Relaxed structures from a DFT study of the reaction O-H* + TiCl4 → O-TiCl3* + HCl (first ligand exchange) on chlorinated α-Al2O3(0001), with 5.1 terminal Cl and 5.1 bridging OH per nm²

They can include metastable forms, forms that only their symmetry keeps from distorting, and reference structures, such as a clean host or a free molecule. Many lattices were held, and may come from another functional. Learned potentials proposed many of the starting structures, and made any amorphous part.

A slab (56 Al, 18 Cl, 14 H, 84 O and 1 Ti atoms), relaxed in r2SCAN+rVV10 with the first 49 atoms held:
173
Lattice="12.5758 0 0 -6.2879 10.891 0 0 0 30" pbc="T T F"
Cl 7.958 1.451 6
Cl 3.473 2.996 6
Cl -1.035 4.543 6
Cl 7.07 6.114 6
Cl 2.557 7.667 6
Cl -1.926 9.218 6
Cl 6.163 10.778 6
H 1.761 1.189 7.833
H 9.84 2.75 7.829
H 5.354 4.301 7.833
H 0.86 5.86 7.831
H -3.632 7.416 7.831
H 4.453 8.972 7.831
H -0.038 10.528 7.832
Al 7.937 1.525 8.087
Al 3.446 3.079 8.087
Al -1.046 4.635 8.087
Al 7.04 6.192 8.087
Al 2.547 7.748 8.087
Al -1.944 9.303 8.087
Al 6.141 10.86 8.087
O 1.212 1.088 8.631
O 9.296 2.645 8.631
O 4.805 4.2 8.631
O 0.312 5.756 8.629
O -4.177 7.312 8.631
O 3.905 8.868 8.629
O -0.585 10.424 8.63
O 10.987 0.624 8.8
O 3.785 1.535 8.829
O 6.496 2.179 8.801
O -0.706 3.09 8.828
O 2.005 3.735 8.8
O 7.377 4.646 8.828
O -2.487 5.291 8.801
O 2.886 6.202 8.827
O 5.598 6.847 8.8
O -1.605 7.758 8.828
O 1.106 8.403 8.801
O 6.479 9.314 8.828
O -3.385 9.959 8.801
O 1.988 10.87 8.827
Al 5.338 1.126 9.641
Al 0.847 2.682 9.64
Al 8.931 4.238 9.641
Al 4.44 5.794 9.639
Al -0.051 7.349 9.64
Al -4.543 8.906 9.64
Al 3.542 10.462 9.64
Al 2.734 0.52 9.984
Al 10.819 2.076 9.983
Al 6.327 3.632 9.984
Al 1.836 5.188 9.984
Al -2.656 6.744 9.983
Al 5.429 8.299 9.983
Al 0.937 9.855 9.983
O 4.308 0.079 10.877
O 6.744 0.546 10.908
O 9.609 0.964 10.92
O -0.183 1.636 10.877
O 2.253 2.103 10.91
O 5.118 2.52 10.921
O 7.901 3.192 10.877
O 10.338 3.659 10.909
O 0.628 4.076 10.922
O 3.41 4.747 10.877
O 5.846 5.215 10.909
O 8.712 5.632 10.922
O -1.081 6.303 10.878
O 1.355 6.77 10.909
O 4.22 7.187 10.921
O 7.003 7.859 10.878
O -3.137 8.325 10.909
O -0.271 8.743 10.922
O 2.511 9.415 10.877
O 4.948 9.882 10.909
O -4.763 10.299 10.921
Al 12.562 0.004 11.734
Al 8.069 1.56 11.732
Al 3.58 3.116 11.734
Al -0.912 4.671 11.735
Al 7.172 6.227 11.736
Al 2.681 7.784 11.735
Al -1.811 9.338 11.734
Al 5.406 1.03 12.238
Al 0.916 2.586 12.24
Al 9 4.143 12.239
Al 4.508 5.699 12.239
Al 0.017 7.254 12.239
Al -4.475 8.809 12.24
Al 3.61 10.366 12.238
O 8.357 0.07 13.051
O 11.223 0.489 13.064
O 1.085 0.954 13.097
O 3.867 1.627 13.052
O 6.731 2.044 13.061
O 9.17 2.511 13.095
O -0.623 3.183 13.054
O 2.241 3.601 13.066
O 4.679 4.067 13.097
O 7.461 4.739 13.052
O -2.25 5.156 13.066
O 0.188 5.623 13.099
O 2.968 6.294 13.053
O 5.834 6.713 13.065
O 8.272 7.178 13.1
O -1.523 7.849 13.052
O 1.343 8.268 13.065
O 3.78 8.735 13.097
O 6.561 9.405 13.052
O -3.149 9.822 13.064
O -0.712 10.29 13.096
Al 2.659 0.513 13.996
Al 10.743 2.071 13.995
Al 6.253 3.625 13.995
Al 1.761 5.182 13.997
Al -2.73 6.737 13.996
Al 5.352 8.294 13.996
Al 0.861 9.849 13.995
Al 8.137 1.464 14.325
Al 3.647 3.022 14.329
Al -0.842 4.577 14.331
Al 7.241 6.133 14.332
Al 2.749 7.69 14.33
Al -1.743 9.244 14.327
Al -6.235 10.801 14.329
O 9.689 1.054 15.145
O 5.199 2.609 15.148
O 4.301 7.277 15.149
O -0.191 8.832 15.148
O -4.683 10.387 15.148
O 6.981 0.414 15.175
O 2.49 1.969 15.174
O -2.001 3.526 15.176
O 0.709 4.164 15.153
O 6.083 5.08 15.174
O 8.795 5.719 15.154
O 1.592 6.637 15.176
O -2.899 8.191 15.176
O 5.184 9.749 15.176
O -0.315 1.502 15.344
O 7.765 3.057 15.33
O 3.282 4.614 15.349
O -1.21 6.17 15.347
O 2.381 9.282 15.348
O -2.113 10.836 15.338
O 6.874 7.725 15.35
Al 5.534 1.063 15.885
Al 1.047 2.616 15.891
Al 9.126 4.168 15.885
Al 4.642 5.733 15.89
Al 0.149 7.288 15.891
Al -4.341 8.844 15.89
Al 3.74 10.402 15.889
H 11.716 1.394 16.146
H 7.226 2.953 16.136
H 2.734 4.505 16.148
H -1.764 6.071 16.142
H 1.834 9.176 16.148
H -2.653 10.731 16.143
H 6.327 7.616 16.15
Cl 5.488 1.12 17.97
Cl 1.042 2.666 17.977
Cl 9.057 4.182 17.969
Cl 4.65 5.823 17.976
Cl 0.135 7.376 17.976
Cl -4.348 8.931 17.977
Cl 3.723 10.5 17.973
Cl -2.5 6.341 20.597
Cl -1.278 9.65 20.828
Ti -2.608 8.19 21.731
Cl -4.645 8.942 21.712
Cl -2.001 7.813 23.782

A slab (56 Al, 18 Cl, 14 H, 84 O and 1 Ti atoms), relaxed in r2SCAN+rVV10 with the first 49 atoms held:
173
Lattice="12.5758 0 0 -6.2879 10.891 0 0 0 30" pbc="T T F"
Cl 7.958 1.451 6
Cl 3.473 2.996 6
Cl -1.035 4.543 6
Cl 7.07 6.114 6
Cl 2.557 7.667 6
Cl -1.926 9.218 6
Cl 6.163 10.778 6
H 1.761 1.189 7.833
H 9.84 2.75 7.829
H 5.354 4.301 7.833
H 0.86 5.86 7.831
H -3.632 7.416 7.831
H 4.453 8.972 7.831
H -0.038 10.528 7.832
Al 7.937 1.525 8.087
Al 3.446 3.079 8.087
Al -1.046 4.635 8.087
Al 7.04 6.192 8.087
Al 2.547 7.748 8.087
Al -1.944 9.303 8.087
Al 6.141 10.86 8.087
O 1.212 1.088 8.631
O 9.296 2.645 8.631
O 4.805 4.2 8.631
O 0.312 5.756 8.629
O -4.177 7.312 8.631
O 3.905 8.868 8.629
O -0.585 10.424 8.63
O 10.987 0.624 8.8
O 3.785 1.535 8.829
O 6.496 2.179 8.801
O -0.706 3.09 8.828
O 2.005 3.735 8.8
O 7.377 4.646 8.828
O -2.487 5.291 8.801
O 2.886 6.202 8.827
O 5.598 6.847 8.8
O -1.605 7.758 8.828
O 1.106 8.403 8.801
O 6.479 9.314 8.828
O -3.385 9.959 8.801
O 1.988 10.87 8.827
Al 5.338 1.126 9.641
Al 0.847 2.682 9.64
Al 8.931 4.238 9.641
Al 4.44 5.794 9.639
Al -0.051 7.349 9.64
Al -4.543 8.906 9.64
Al 3.542 10.462 9.64
Al 2.735 0.519 9.985
Al 10.819 2.075 9.982
Al 6.326 3.632 9.982
Al 1.835 5.189 9.984
Al -2.656 6.744 9.983
Al 5.429 8.299 9.983
Al 0.938 9.855 9.986
O 4.31 0.077 10.882
O 6.744 0.545 10.911
O 9.608 0.962 10.922
O -0.183 1.634 10.875
O 2.253 2.104 10.908
O 5.118 2.52 10.919
O 7.899 3.191 10.875
O 10.337 3.656 10.904
O 0.626 4.077 10.919
O 3.407 4.75 10.877
O 5.844 5.214 10.905
O 8.71 5.632 10.918
O -1.081 6.306 10.876
O 1.357 6.775 10.916
O 4.218 7.188 10.922
O 7.005 7.857 10.874
O -3.133 8.325 10.912
O -0.269 8.744 10.929
O 2.509 9.415 10.881
O 4.946 9.881 10.908
O -4.759 10.299 10.918
Al 12.563 0.001 11.73
Al 8.069 1.561 11.733
Al 3.579 3.117 11.73
Al -0.915 4.673 11.726
Al 7.171 6.225 11.731
Al 2.683 7.787 11.746
Al -1.81 9.335 11.744
Al 5.405 1.027 12.24
Al 0.914 2.587 12.238
Al 8.999 4.14 12.236
Al 4.502 5.702 12.237
Al 0.02 7.257 12.244
Al -4.469 8.807 12.238
Al 3.607 10.37 12.243
O 3.864 1.626 13.046
O 7.458 4.739 13.046
O -2.253 5.151 13.049
O 6.569 9.406 13.038
O 8.348 0.067 13.059
O 11.224 0.491 13.063
O 1.089 0.953 13.09
O 6.728 2.042 13.062
O 9.165 2.51 13.092
O -0.626 3.175 13.05
O 2.239 3.603 13.063
O 4.674 4.072 13.089
O 0.192 5.623 13.093
O 2.965 6.301 13.063
O 5.834 6.711 13.057
O 8.276 7.176 13.098
O -1.516 7.855 13.063
O 1.34 8.275 13.094
O 3.775 8.735 13.096
O -3.144 9.821 13.068
O -0.709 10.289 13.119
Al 2.66 0.516 13.987
Al 10.738 2.067 14.007
Al 6.248 3.631 13.985
Al 1.759 5.187 14.002
Al -2.726 6.73 13.999
Al 5.358 8.29 13.978
Al 0.859 9.856 14.016
Al 8.123 1.469 14.324
Al 3.638 3.026 14.32
Al -0.848 4.568 14.311
Al 7.241 6.131 14.327
Al -1.739 9.241 14.348
Al -6.223 10.802 14.32
Al 2.753 7.705 14.352
O 9.668 1.057 15.13
O 5.194 2.619 15.124
O 0.701 4.167 15.143
O 4.309 7.275 15.147
O 5.195 9.732 15.136
O -4.672 10.385 15.144
O 6.97 0.421 15.201
O 2.486 1.969 15.167
O -2.004 3.527 15.171
O 6.079 5.082 15.171
O 8.788 5.714 15.151
O 1.597 6.648 15.203
O -2.899 8.191 15.188
O -0.181 8.828 15.201
O 7.759 3.063 15.331
O 3.275 4.612 15.348
O -1.238 6.167 15.268
O 6.873 7.721 15.329
O -0.308 1.481 15.362
O 2.435 9.305 15.417
O -2.108 10.838 15.358
Al 5.518 1.089 15.888
Al 1.039 2.619 15.885
Al 9.127 4.167 15.889
Al 4.637 5.729 15.886
Al 0.123 7.249 15.891
Al -4.352 8.837 15.885
Al 3.809 10.445 15.892
H 7.212 2.97 16.133
H -1.729 6.045 16.103
H 6.32 7.622 16.126
H -2.686 10.757 16.138
H 11.795 1.275 16.207
H 2.741 4.486 16.155
H 1.845 9.223 16.192
Cl 10.737 0.048 17.846
Cl -0.216 6.856 17.936
Cl 5.364 1.359 17.962
Cl 1.102 2.743 17.969
Cl 9.06 4.178 17.976
Cl 4.611 5.823 17.974
Cl -4.458 8.89 17.97
Cl 1.422 9.772 18.382
Cl -1.741 9.303 20.17
Ti 0.408 9.466 20.326
Cl 1.218 7.715 21.303
Cl 7.151 0.303 21.543

A slab (56 Al, 18 Cl, 14 H, 84 O and 1 Ti atoms), relaxed in r2SCAN+rVV10 with the first 49 atoms held:
173
Lattice="12.5758 0 0 -6.2879 10.891 0 0 0 30" pbc="T T F"
Cl 7.958 1.451 6
Cl 3.473 2.996 6
Cl -1.035 4.543 6
Cl 7.07 6.114 6
Cl 2.557 7.667 6
Cl -1.926 9.218 6
Cl 6.163 10.778 6.001
H 1.761 1.189 7.833
H 9.84 2.75 7.829
H 5.354 4.301 7.833
H 0.86 5.86 7.831
H -3.632 7.416 7.831
H 4.453 8.972 7.831
H -0.038 10.528 7.832
Al 7.937 1.525 8.087
Al 3.446 3.079 8.087
Al -1.046 4.635 8.087
Al 7.04 6.192 8.087
Al 2.547 7.748 8.087
Al -1.944 9.303 8.087
Al 6.141 10.86 8.087
O 1.212 1.088 8.631
O 9.296 2.645 8.631
O 4.805 4.2 8.631
O 0.312 5.756 8.629
O -4.177 7.312 8.631
O 3.905 8.868 8.629
O -0.585 10.424 8.63
O 10.987 0.624 8.8
O 3.785 1.535 8.829
O 6.496 2.179 8.801
O -0.706 3.09 8.828
O 2.005 3.735 8.8
O 7.378 4.646 8.828
O -2.487 5.291 8.801
O 2.886 6.202 8.827
O 5.598 6.847 8.8
O -1.605 7.758 8.828
O 1.106 8.403 8.801
O 6.479 9.314 8.828
O -3.385 9.958 8.801
O 1.988 10.87 8.827
Al 5.338 1.126 9.641
Al 0.847 2.682 9.64
Al 8.931 4.238 9.641
Al 4.44 5.794 9.639
Al -0.051 7.35 9.64
Al -4.543 8.906 9.64
Al 3.542 10.462 9.64
Al 2.734 0.52 9.984
Al 10.818 2.076 9.983
Al 6.327 3.632 9.984
Al 1.836 5.188 9.984
Al -2.656 6.743 9.984
Al 5.429 8.299 9.983
Al 0.937 9.856 9.983
O 4.308 0.08 10.878
O 6.745 0.547 10.91
O 9.61 0.964 10.921
O -0.183 1.635 10.877
O 2.254 2.102 10.91
O 5.119 2.519 10.922
O 7.901 3.191 10.878
O 10.338 3.658 10.91
O 0.628 4.076 10.921
O 3.41 4.747 10.877
O 5.846 5.214 10.909
O 8.711 5.631 10.922
O -1.081 6.303 10.878
O 1.355 6.77 10.909
O 4.219 7.187 10.92
O 7.003 7.858 10.877
O -3.136 8.326 10.909
O -0.271 8.743 10.921
O 2.511 9.415 10.877
O 4.948 9.882 10.908
O -4.762 10.299 10.921
Al 12.562 0.003 11.733
Al 8.071 1.56 11.735
Al 3.579 3.115 11.735
Al -0.912 4.671 11.735
Al 7.172 6.227 11.734
Al 2.68 7.784 11.734
Al -1.811 9.339 11.734
Al 5.407 1.031 12.24
Al 0.916 2.586 12.239
Al 9 4.143 12.24
Al 4.507 5.698 12.239
Al 0.016 7.254 12.239
Al -4.474 8.809 12.239
Al 3.61 10.366 12.239
O 8.358 0.071 13.053
O 11.224 0.488 13.063
O 1.086 0.954 13.097
O 3.867 1.626 13.054
O 6.732 2.045 13.066
O 9.17 2.511 13.098
O -0.623 3.183 13.052
O 2.241 3.6 13.065
O 4.678 4.067 13.098
O 7.46 4.738 13.053
O -2.25 5.157 13.065
O 0.188 5.623 13.098
O 2.968 6.294 13.053
O 5.833 6.712 13.064
O 8.271 7.178 13.097
O -1.523 7.849 13.052
O 1.342 8.267 13.065
O 3.78 8.734 13.097
O 6.562 9.405 13.051
O -3.149 9.823 13.064
O -0.711 10.29 13.098
Al 2.659 0.513 13.997
Al 10.745 2.07 13.995
Al 6.251 3.627 13.996
Al 1.761 5.181 13.996
Al -2.732 6.738 13.996
Al 5.354 8.293 13.995
Al 0.862 9.849 13.996
Al 8.139 1.466 14.33
Al 3.646 3.021 14.331
Al -0.842 4.578 14.33
Al 7.24 6.133 14.329
Al 2.749 7.689 14.33
Al -1.743 9.244 14.328
Al -6.234 10.8 14.328
O 9.691 1.052 15.148
O 8.792 5.72 15.147
O -0.191 8.833 15.149
O 6.982 0.414 15.177
O 2.49 1.969 15.179
O 5.2 2.609 15.15
O -2 3.524 15.174
O 0.709 4.164 15.151
O 6.083 5.081 15.176
O 1.591 6.637 15.176
O 4.301 7.276 15.151
O -2.899 8.192 15.176
O 5.185 9.748 15.174
O -4.682 10.387 15.15
O -0.315 1.501 15.34
O 7.773 3.059 15.349
O 3.279 4.615 15.343
O -1.21 6.168 15.35
O 6.872 7.726 15.342
O 2.38 9.281 15.344
O -2.112 10.837 15.34
Al 5.535 1.062 15.887
Al 1.043 2.617 15.891
Al 9.134 4.177 15.888
Al 4.639 5.731 15.891
Al 0.148 7.288 15.891
Al -4.344 8.842 15.89
Al 3.741 10.397 15.887
H 11.717 1.393 16.142
H 7.223 2.954 16.148
H 2.732 4.509 16.143
H -1.757 6.058 16.15
H 6.325 7.621 16.143
H 1.836 9.173 16.146
H -2.655 10.73 16.143
Cl 5.501 1.121 17.972
Cl 0.997 2.674 17.977
Cl 9.138 4.271 17.972
Cl 4.617 5.784 17.978
Cl 0.143 7.379 17.976
Cl -4.365 8.904 17.975
Cl 3.723 10.468 17.972
Cl 10.27 1.991 20.798
Cl 6.922 3.161 20.755
Cl 1.295 10.564 20.786
Ti 8.25 1.613 21.503
Cl 8.229 1.625 23.675

A slab (56 Al, 18 Cl, 14 H, 84 O and 1 Ti atoms), relaxed in r2SCAN+rVV10 with the first 49 atoms held:
173
Lattice="12.5758 0 0 -6.2879 10.891 0 0 0 30" pbc="T T F"
Cl 7.958 1.451 6
Cl 3.473 2.996 6
Cl -1.035 4.543 6
Cl 7.07 6.114 6
Cl 2.557 7.667 6
Cl -1.926 9.218 6
Cl 6.163 10.778 6
H 1.761 1.189 7.833
H 9.84 2.75 7.829
H 5.354 4.301 7.833
H 0.86 5.86 7.831
H -3.632 7.416 7.831
H 4.453 8.972 7.831
H -0.038 10.528 7.832
Al 7.937 1.525 8.087
Al 3.446 3.079 8.087
Al -1.046 4.635 8.087
Al 7.04 6.192 8.087
Al 2.547 7.748 8.087
Al -1.944 9.303 8.087
Al 6.141 10.86 8.087
O 1.212 1.088 8.631
O 9.296 2.645 8.631
O 4.805 4.2 8.631
O 0.312 5.756 8.629
O -4.177 7.312 8.631
O 3.905 8.868 8.629
O -0.585 10.424 8.63
O 10.987 0.624 8.8
O 3.785 1.535 8.829
O 6.496 2.179 8.801
O -0.706 3.09 8.828
O 2.005 3.735 8.8
O 7.377 4.646 8.828
O -2.487 5.291 8.801
O 2.886 6.202 8.827
O 5.598 6.847 8.8
O -1.605 7.758 8.828
O 1.106 8.403 8.801
O 6.479 9.314 8.828
O -3.385 9.959 8.801
O 1.988 10.87 8.827
Al 5.338 1.126 9.641
Al 0.847 2.682 9.64
Al 8.931 4.238 9.641
Al 4.44 5.794 9.639
Al -0.051 7.349 9.64
Al -4.543 8.906 9.64
Al 3.542 10.462 9.64
Al 2.734 0.52 9.984
Al 10.819 2.076 9.983
Al 6.327 3.632 9.985
Al 1.836 5.188 9.983
Al -2.656 6.744 9.984
Al 5.429 8.299 9.983
Al 0.937 9.856 9.983
O 4.308 0.079 10.878
O 6.745 0.547 10.909
O 9.61 0.964 10.921
O -0.183 1.635 10.877
O 2.254 2.102 10.91
O 5.119 2.52 10.922
O 7.901 3.191 10.878
O 10.338 3.658 10.909
O 0.628 4.076 10.921
O 3.41 4.747 10.877
O 5.846 5.214 10.909
O 8.711 5.632 10.922
O -1.082 6.303 10.877
O 1.355 6.77 10.908
O 4.22 7.187 10.92
O 7.003 7.859 10.877
O -3.137 8.326 10.909
O -0.271 8.743 10.921
O 2.511 9.415 10.876
O 4.948 9.882 10.908
O -4.762 10.299 10.921
Al 12.562 0.004 11.734
Al 8.07 1.56 11.735
Al 3.58 3.115 11.735
Al -0.912 4.671 11.734
Al 7.172 6.227 11.735
Al 2.68 7.783 11.733
Al -1.811 9.339 11.734
Al 5.407 1.03 12.24
Al 0.916 2.586 12.239
Al 8.999 4.142 12.239
Al 4.508 5.698 12.239
Al 0.016 7.254 12.238
Al -4.475 8.809 12.239
Al 3.61 10.366 12.238
O 8.358 0.07 13.053
O 11.224 0.488 13.064
O 1.086 0.955 13.097
O 3.868 1.626 13.053
O 6.733 2.044 13.065
O 9.17 2.511 13.097
O -0.624 3.182 13.051
O 2.242 3.6 13.065
O 4.679 4.067 13.098
O 7.46 4.737 13.053
O -2.25 5.156 13.064
O 0.187 5.622 13.096
O 2.968 6.293 13.051
O 5.834 6.712 13.064
O 8.271 7.177 13.098
O -1.523 7.849 13.052
O 1.342 8.267 13.063
O 3.78 8.734 13.096
O 6.561 9.405 13.053
O -3.149 9.823 13.064
O -0.71 10.289 13.098
Al 2.66 0.513 13.995
Al 10.743 2.07 13.993
Al 6.252 3.626 13.996
Al 1.761 5.181 13.995
Al -2.731 6.736 13.996
Al 5.353 8.294 13.995
Al 0.863 9.848 13.997
Al 8.138 1.465 14.33
Al 3.649 3.022 14.331
Al -0.843 4.577 14.328
Al 7.24 6.132 14.331
Al 2.748 7.688 14.326
Al -1.742 9.243 14.329
Al -6.234 10.801 14.329
O 9.692 1.053 15.149
O 5.201 2.608 15.15
O 0.709 4.164 15.147
O 4.3 7.277 15.147
O -4.681 10.387 15.148
O 6.981 0.413 15.178
O 2.492 1.968 15.175
O -2 3.524 15.174
O 6.082 5.081 15.177
O 8.793 5.719 15.151
O 1.592 6.636 15.174
O -2.899 8.191 15.174
O -0.19 8.83 15.15
O 5.185 9.749 15.177
O -0.312 1.502 15.345
O 7.771 3.058 15.346
O 3.282 4.613 15.35
O -1.211 6.167 15.344
O 6.872 7.725 15.345
O 2.377 9.28 15.336
O -2.111 10.835 15.343
Al 5.535 1.061 15.89
Al 1.048 2.62 15.887
Al 9.133 4.173 15.89
Al 4.639 5.734 15.891
Al 0.148 7.284 15.89
Al -4.343 8.842 15.886
Al 3.737 10.395 15.885
H 11.714 1.398 16.144
H 7.223 2.953 16.145
H 2.735 4.503 16.15
H -1.755 6.058 16.146
H 6.329 7.617 16.148
H 1.837 9.173 16.141
H -2.655 10.728 16.145
Cl 5.494 1.131 17.976
Cl 1.036 2.703 17.972
Cl 9.126 4.239 17.976
Cl 4.634 5.829 17.977
Cl 0.128 7.349 17.975
Cl -4.357 8.917 17.971
Cl 3.682 10.444 17.97
Cl 11.35 1.61 20.73
Cl 2.118 0.422 20.83
Cl 5.708 9.012 20.782
Ti 0.085 0.059 21.504
Cl 0.026 0.081 23.675

A slab (56 Al, 17 Cl, 13 H, 84 O and 1 Ti atoms), relaxed in r2SCAN+rVV10 with the first 49 atoms held:
171
Lattice="12.5758 0 0 -6.2879 10.891 0 0 0 30" pbc="T T F"
Cl 7.958 1.451 6
Cl 3.473 2.996 6
Cl -1.035 4.543 6
Cl 7.07 6.114 6
Cl 2.557 7.667 6
Cl -1.926 9.218 6
Cl 6.163 10.778 6
H 1.761 1.189 7.833
H 9.84 2.75 7.829
H 5.354 4.301 7.833
H 0.86 5.86 7.831
H -3.632 7.416 7.831
H 4.453 8.972 7.831
H -0.038 10.528 7.832
Al 7.937 1.525 8.087
Al 3.446 3.079 8.087
Al -1.046 4.635 8.087
Al 7.04 6.192 8.087
Al 2.547 7.748 8.087
Al -1.944 9.303 8.087
Al 6.141 10.86 8.087
O 1.212 1.088 8.631
O 9.296 2.645 8.631
O 4.805 4.2 8.631
O 0.312 5.756 8.629
O -4.177 7.312 8.631
O 3.905 8.868 8.629
O -0.585 10.424 8.63
O 10.987 0.624 8.8
O 3.785 1.535 8.829
O 6.496 2.179 8.801
O -0.706 3.09 8.828
O 2.005 3.735 8.8
O 7.377 4.646 8.828
O -2.487 5.291 8.801
O 2.886 6.202 8.827
O 5.598 6.847 8.8
O -1.605 7.758 8.828
O 1.106 8.403 8.801
O 6.479 9.314 8.828
O -3.385 9.959 8.801
O 1.988 10.87 8.827
Al 5.338 1.126 9.641
Al 0.847 2.682 9.64
Al 8.931 4.238 9.641
Al 4.44 5.794 9.639
Al -0.051 7.349 9.64
Al -4.543 8.906 9.64
Al 3.542 10.462 9.64
Al 2.733 0.522 9.982
Al 10.816 2.079 9.98
Al 6.325 3.631 9.982
Al 1.836 5.188 9.982
Al -2.654 6.744 9.989
Al 5.432 8.297 9.986
Al 0.936 9.854 9.983
O 4.301 0.078 10.884
O 6.739 0.541 10.902
O 9.604 0.963 10.914
O -0.189 1.641 10.867
O 2.251 2.106 10.9
O 5.116 2.52 10.914
O 7.898 3.199 10.879
O 10.339 3.665 10.912
O 0.626 4.077 10.918
O 3.416 4.746 10.869
O 5.856 5.211 10.918
O 8.713 5.635 10.935
O -1.091 6.307 10.891
O 1.35 6.771 10.902
O 4.228 7.188 10.914
O 7.013 7.85 10.892
O -3.137 8.323 10.926
O -0.279 8.741 10.929
O 2.51 9.413 10.871
O 4.947 9.883 10.9
O -4.757 10.297 10.919
Al 12.563 0.008 11.711
Al 8.064 1.558 11.723
Al 3.579 3.116 11.726
Al 2.679 7.779 11.724
Al -0.906 4.669 11.757
Al 7.175 6.216 11.754
Al -1.811 9.345 11.751
Al 5.406 1.027 12.239
Al 0.903 2.602 12.23
Al 9.002 4.133 12.238
Al 4.519 5.7 12.236
Al 0.01 7.264 12.245
Al 3.601 10.366 12.234
Al -4.475 8.799 12.253
O 8.346 0.058 13.05
O 11.217 0.498 13.046
O 3.863 1.635 13.038
O 6.727 2.042 13.037
O 2.242 3.607 13.048
O 2.978 6.298 13.018
O 6.553 9.404 13.031
O 1.074 0.97 13.057
O 9.175 2.501 13.074
O -0.626 3.202 13.062
O 4.69 4.072 13.097
O 7.496 4.76 13.096
O -2.269 5.148 13.093
O 0.173 5.621 13.073
O 5.855 6.713 13.069
O -1.55 7.868 13.083
O 1.334 8.276 13.058
O 3.781 8.731 13.076
O -3.156 9.804 13.098
O -0.726 10.292 13.109
O 8.308 7.174 13.184
Al 2.644 0.545 13.96
Al 10.744 2.087 13.988
Al 6.262 3.624 14.003
Al 1.755 5.177 13.953
Al -2.661 6.701 13.993
Al 5.348 8.299 13.976
Al 0.848 9.84 14.032
Al 8.13 1.452 14.298
Al 3.65 3.032 14.326
Al 2.757 7.69 14.306
Al 6.307 10.829 14.283
Al -0.856 4.649 14.398
Al 7.26 6.141 14.381
Al -1.781 9.258 14.367
O 9.68 1.056 15.128
O 2.477 1.985 15.15
O 5.194 2.608 15.144
O 1.591 6.609 15.078
O 4.307 7.272 15.134
O 5.176 9.757 15.145
O -4.705 10.437 15.052
O 6.97 0.427 15.181
O 7.738 3.07 15.207
O -1.992 3.519 15.188
O 0.705 4.183 15.153
O 6.092 5.093 15.197
O -0.234 8.838 15.159
O -0.319 1.505 15.337
O 3.281 4.614 15.329
O 8.855 5.701 15.348
O -1.254 6.301 15.325
O 2.381 9.256 15.348
O -2.138 10.846 15.342
O 6.854 7.742 15.372
O -3.008 8.194 15.366
Al 5.523 1.068 15.9
Al 1.038 2.628 15.882
Al 4.627 5.729 15.893
Al 0.201 7.285 15.858
Al 3.725 10.398 15.877
Al 9.136 4.002 15.984
Al -4.53 9.005 15.965
H 11.73 1.355 16.146
H 7.272 2.924 16.06
H 2.717 4.518 16.12
H 6.249 7.625 16.129
H 1.95 8.979 16.206
H -2.674 10.781 16.155
Ti -2.633 6.768 16.913
Cl 1.165 7.703 17.739
Cl 8.574 3.211 17.878
Cl -1.477 5.193 17.95
Cl -4.993 9.696 17.895
Cl 5.334 1.105 17.978
Cl 1.083 2.691 17.968
Cl 4.551 5.784 17.977
Cl 8.054 6.528 18.021
Cl -1.862 8.496 18.019
Cl 3.835 10.523 17.955
